crystal; space group; case; method; remark; result
orthorhombic Ag7Ca2; Cmcm; r2SCAN-optimized geometry with lattice parameters b < a < c; PBEsol + Boltzmann transport with a constant mean free path; the same calculation in r2SCAN missed its lab check; "ordinary weak-field Hall coefficient at 295 K (negative if electron-like) (field along a) 4.84 ×10⁻¹⁰ m³/C; ordinary weak-field Hall coefficient at 295 K (negative if electron-like) (field along b) 1.80 ×10⁻¹⁰ m³/C; ordinary weak-field Hall coefficient at 295 K (negative if electron-like) (field along c) 5.21 ×10⁻¹⁰ m³/C; ordinary weak-field Hall coefficient at 295 K (negative if electron-like) (averaged over directions) 3.95 ×10⁻¹⁰ m³/C"
monoclinic PdBa2P3; P2_1/c; structure optimized with r2SCAN, axes chosen so that c > b > a; HSE06 + Boltzmann transport with a constant mean free path; "the same calculation in r2SCAN missed its lab check; without dispersion, so weakly bound layers or chains may lie too far apart; a component's sign depends on the scattering that is assumed; so anisotropic that a polycrystal's value can lie far from the mean"; ordinary weak-field Hall coefficient at 295 K (negative if electron-like) (averaged over directions) -0.263 ×10⁻¹⁰ m³/C
fluorite-type Al2Pt; Fm-3m; -; RPBE + Boltzmann transport with electron-phonon scattering; the same calculation in r2SCAN missed its lab check on Hall coefficients for a constant mean free path; "ordinary weak-field Hall coefficient at 295 K (negative if electron-like) 1.35 ×10⁻¹⁰ m³/C; phonon-limited Hall mobility at 295 K 19 cm²/(V s)"
orthorhombic Pd5La3Si; Imma; r2SCAN-optimized geometry with lattice parameters a < c < b; HSE06 + Boltzmann transport with a constant mean free path; the same calculation in r2SCAN missed its lab check; "ordinary weak-field Hall coefficient at 295 K (negative if electron-like) (field along a) -6.49 ×10⁻¹⁰ m³/C; ordinary weak-field Hall coefficient at 295 K (negative if electron-like) (field along b) -6.96 ×10⁻¹⁰ m³/C; ordinary weak-field Hall coefficient at 295 K (negative if electron-like) (field along c) -4.31 ×10⁻¹⁰ m³/C; ordinary weak-field Hall coefficient at 295 K (negative if electron-like) (averaged over directions) -5.92 ×10⁻¹⁰ m³/C"
tetragonal Al2Zn2Ca; I4/mmm; structure optimized with r2SCAN; PBEsol + Boltzmann transport with a constant relaxation time; the same calculation in r2SCAN missed its lab check on Hall coefficients for a constant mean free path; "ordinary weak-field Hall coefficient at 295 K (negative if electron-like) (field along a) 0.911 ×10⁻¹⁰ m³/C; ordinary weak-field Hall coefficient at 295 K (negative if electron-like) (field along c) 0.387 ×10⁻¹⁰ m³/C; ordinary weak-field Hall coefficient at 295 K (negative if electron-like) (averaged over directions) 0.737 ×10⁻¹⁰ m³/C"
ThCr2Si2-type Co2SrSi2; I4/mmm; structure optimized with r2SCAN; r2SCAN+SOC + Boltzmann transport with a constant relaxation time; "the same calculation in r2SCAN missed its lab check on Hall coefficients for a constant mean free path; the mean Hall coefficient's sign depends on the scattering that is assumed"; "ordinary weak-field Hall coefficient at 295 K (negative if electron-like) (field along a) 4.64 ×10⁻¹⁰ m³/C; ordinary weak-field Hall coefficient at 295 K (negative if electron-like) (field along c) -3.37 ×10⁻¹⁰ m³/C; ordinary weak-field Hall coefficient at 295 K (negative if electron-like) (averaged over directions) 1.97 ×10⁻¹⁰ m³/C"
rhombohedral InP3; R-3m; structure optimized with r2SCAN; r2SCAN + Boltzmann transport with a constant mean free path; "this method missed its lab check; the mean Hall coefficient's sign depends on the scattering that is assumed; the bands' parts of the mean Hall coefficient nearly cancel, so unequal scattering could change even its sign"; "ordinary weak-field Hall coefficient at 295 K (negative if electron-like) (field along a) 14.9 ×10⁻¹⁰ m³/C; ordinary weak-field Hall coefficient at 295 K (negative if electron-like) (field along c) 18.1 ×10⁻¹⁰ m³/C; ordinary weak-field Hall coefficient at 295 K (negative if electron-like) (averaged over directions) 16.0 ×10⁻¹⁰ m³/C"
orthorhombic Ni2LaAsN; Cmcm; r2SCAN-optimized geometry with lattice parameters a < c < b; LAK + Boltzmann transport with a constant relaxation time; "the same calculation in r2SCAN missed its lab check on Hall coefficients for a constant mean free path; a component's sign depends on the scattering that is assumed"; "ordinary weak-field Hall coefficient at 295 K (negative if electron-like) (field along a) 0.606 ×10⁻¹⁰ m³/C; ordinary weak-field Hall coefficient at 295 K (negative if electron-like) (field along b) 1.02 ×10⁻¹⁰ m³/C; ordinary weak-field Hall coefficient at 295 K (negative if electron-like) (field along c) -2.00 ×10⁻¹⁰ m³/C; ordinary weak-field Hall coefficient at 295 K (negative if electron-like) (averaged over directions) -0.122 ×10⁻¹⁰ m³/C"